Simulation summary

Calculations on Co at the Σ11 (332)[1-10] STGB in fcc Cu (replacing Cu, 3.34 solute atoms per nm²) with DFT (r2SCAN) (remark: the solute's site lies off the boundary plane) yield a d_min(Co-Cu) of 2.49 angstrom, a shortest Co–Co interatomic distance of 2.53 angstrom, a Q_Bader of solute Co of 0.15 e, a segregation-induced normal expansion of the grain boundary, relative to the undecorated boundary of 0.00 angstrom and a Co solute magnetic moment of 1.81 μ_B. Calculations on the reaction CHFCl(g) → CFCl(g) + H(g) with B2GP-PLYP-D3(BJ)//ωB97X-D3(BJ) (remark: not checked against measurements) yield a bond cleavage energy at 0 K of 3.28 eV. With LDA on r2SCAN+rVV10 geometries, we obtain for the (10-10)-plane 180° domain wall of wz-Al0.917Ga0.083N (inversion boundary IDB* with zigzag structure, one sample of random alloy disorder on 216 sites) (remark: not checked against measurements) an areal energy density of the domain wall of 272 mJ/m² and a mean energy barrier for one-step propagation of a planar domain wall of 539 mJ/m². Calculations on MoOCl adsorbed on Si-terminated t-MoSi2(112) with RPBE//rev-vdW-DF2 (remark: the same calculation in rev-vdW-DF2 missed its lab check) yield an adsorbate binding energy (negative = attractive) of -4.57 eV and an E_f (vs. Mo(s), HCl(g), H2O(g), H2(g)) of -1.82 eV. With HSE06 on r2SCAN geometries, we obtain for an O atom (bonded to 2 In and 2 Zn; to 1 In, 1 Ga and 1 Zn without the defect; 1.63 Å from the defect) at an O vacancy (charge +2; the missing O was bonded to 3 In and 1 Zn; nearest metals In at 2.1 Å, Zn at 2.2 Å, In at 2.4 Å, In at 2.9 Å and Ga at 3.0 Å) in InGaZnO4 with an amorphous structure (remark: such values missed their lab check; a learned potential made the glass; the sign means little, as η is near 1) a ¹⁷O quadrupole coupling constant (C_Q) of 2.68 MHz. Calculations on SiH3(NMe2) adsorbed on bare Ir(111) (coverage 0.98 per nm², reacted: split into SiC2H6N (on Ir) and 3 × H (on Ir), 3 Si-H bonds opened) with vdW-DF2 (remark: the same calculation in r2SCAN+rVV10 missed its lab check) yield a ΔE_ads, reactive, from the gas phase (exothermic < 0) of -2.21 eV. Calculations on aqueous [MoO2(C3H3O4)2(H2O)] (distorted octahedral, singlet, ligand bound by 3 carboxyl O, protonated at carboxyl O ×2; ligand, in any protonation state: malonate) with B3LYP-D4/C-PCM with no outer waters yield a highest harmonic vibrational frequency of 3790 1/cm. With r2SCAN+rVV10, we obtain for monolayer SnS2 on a polar monolayer of α-In2Se3-type Ga2Se3 (1×1 on 1×1 cells, the polar layer strained to fit, the polar layer's dipole away from SnS2, which lies on its sixfold side) (remark: not checked against measurements) a valence band maximum of SnS2 relative to that of the polar layer of -1.002 eV, a valence-band maximum (VBM) energy of SnS2 aligned to the vacuum beneath the polar layer of -5.724 eV, a ΔEC (SnS2 − polar layer) of -0.378 eV and a SnS2 CB edge vs. vacuum below the polar layer of -3.770 eV.